DFT results

compound  space group  case  method  remark  result
(001)-oriented SrCo4Ge6 surface  No. 121  8.5 Å thick film  r2SCAN  -  E_surf 1.18 J/m2
Ni2Pd2CuAg  No. 2  -  PBEsol+DMFT  -  max. long-lived d moment (PM state) 0.660 Bohr magnetons; largest instantaneous d-electron local moment 1.034 Bohr magnetons; effective mass enhancement 3.440
Al2NAs  No. 31  -  PBEsol  -  electronic density of states near the Fermi level (within about 0.4 eV) 0.149 states/eV per atom
ordered In0.5Ga2.5N2As  No. 8  neutral N-on-As antisite defect (next to 3 Ga and 1 In), 36-atom supercell  mBEEF  -  electronic density of states near the Fermi level (within about 0.4 eV) 0.035 states/eV per atom
(100)-oriented Ba2ScO4 surface  No. 139  10.3 Å thick film  PBEsol  -  workfunction 4.46 eV
(100)-oriented Pb3Sn2S5 surface  No. 12  10.6 Å thick film  r²SCAN+rVV10  -  calculated minimum direct band gap 0.503 eV
Y6Zn5Sn  Immm  neutral B interstitial, 24-atom cell, from the pure elements  r2SCAN  -  energy of formation 0.77 eV
CaRhBi2  No. 129  -  r²SCAN+D3(BJ)+SOC  -  calculated VBM–CBM gap 0.00 eV
B1 hafnium nitride  -  -  M06-SX  -  electronic density of states near the Fermi level (within about 0.4 eV) 0.243 states/eV per atom
(11-20)-oriented SrLaPt2As2 surface  No. 164  8.6 Å thick film  PBEsol  -  workfunction 3.99 eV
Rh2NiGa3  No. 123  neutral Ni monovacancy, 24-atom supercell  r2SCAN  -  electronic density of states near the Fermi level (within about 0.4 eV) 0.395 states/eV per atom
γ-Ge3N4  Fd-3m  -  LDA  -  V/N 10.0 Å^3/atom
LaRh2PtB  P4/mmm  neutral B vacancy, 30-atom cell, from the pure elements  PET-OMAD-S (machine-learned potential)  -  energy of formation 0.47 eV
Pd3Ag2Al  No. 12  Pb incorporated on the Al sublattice, sublattice concentration 1/6  r²SCAN+rVV10  -  electronic density of states near the Fermi level (within about 0.4 eV) 0.268 states/eV per atom
CaMgIn  No. 139  -  HISS  -  electronic density of states near the Fermi level (within about 0.4 eV) 0.514 states/eV per atom
(11-20)-oriented LaHg2 surface  No. 191  7.5 Å thick film  PBEsol  -  workfunction 3.87 eV
MgVO3  Cmcm  Mn substituting for V, 1 in 8  HSE06  -  lattice parameter along the a axis 5.242 angstrom; b-axis length 10.06 angstrom; c 5.212 angstrom; average distance from the impurity site to its closest neighbour 1.728 angstrom; ΔV_atom/V_atom -0.652 %
SrMn2Sb2  No. 164  S incorporated on the Sb sublattice, sublattice concentration 1/12  r2SCAN  -  lattice parameter along the a axis 4.551 angstrom; c 7.685 angstrom; mean distance between the dopant and its 4 nearest neighbours 2.593 angstrom; ΔV_atom/V_atom -2.475 %
BaCu2Si  No. 166  -  MS-B86bl  -  electronic density of states near the Fermi level (within about 0.4 eV) 0.420 states/eV per atom
Sr2CaPt7Al2  No. 166  -  PBEsol  -  C33 232.2 GPa; C44 51.24 GPa; Poisson's ratio (Hill) 0.304
(001)-oriented Ir2Si surface  No. 62  15.3 Å thick film  PBEsol  -  E_surf 2.35 J/m2
LiTcF6  No. 225  neutral Li monovacancy, 32-atom supercell, referenced to the pure elements  r2SCAN  doubtful  energy of formation 4.63 eV
(001)-oriented Cu4ZrS4 surface  No. 121  21.4 Å thick film  MS0  -  valence band maximum below the vacuum level 5.86 eV
ordered Sn0.6Si0.1Ge0.3  No. 44  -  r2SCAN  -  longitudinal sound velocity vl (polycrystalline) 4.188 km s⁻¹; aggregate shear-wave velocity VS 2.420 km s⁻¹; elastic Debye temperature θD 258.1 K